HSE06 on r²SCAN+rVV10 geometries run on vacuum-separated ZrO2 (100) slab containing 6 cation planes and constructed from the antipolar orthorhombic structure (space group Pbca), indexed on a 10.1 × 5.3 × 5.1 Å cell, with 1 NH3 taken up on each face per 27 Å² cell (remark: not checked against measurements; the bare film is only metastable) finished: energy change from the bare film (per NH3 taken up, negative if favorable) = -1.288 eV
one-shot HSE06 on r²SCAN+rVV10 orbitals and geometries run on free-standing HfO2 slab (parent phase: cubic Fm-3m, orientation: (111), cation layers: 5), with 1 HF taken up on each face per 44 Å² cell (remark: not checked against measurements; the film left that phase as it relaxed, and what it became depends on the search; the bare film was held to its symmetry) finished: energy change from the bare film (per HF taken up, negative if favorable) = -2.544 eV
r²SCAN+rVV10 run on a free-standing (001) film of 3 cation layers cut from polar orthorhombic (Pca21) Hf0.5Zr0.5O2, polar axis c, Hf and Zr in alternate planes, with 1 × (F⁻ added on the positive face and O replaced by F on the negative face) per 26 Å² cell (remark: not checked against measurements; the bare film is only metastable) finished: energy change from the bare film (per pair of charges put on the faces, taking up HF and giving off H2O, negative if favorable) = -4.259 eV, change in ionisation energy from the bare film (from the bulk band edge, mean of both faces) = -0.01 eV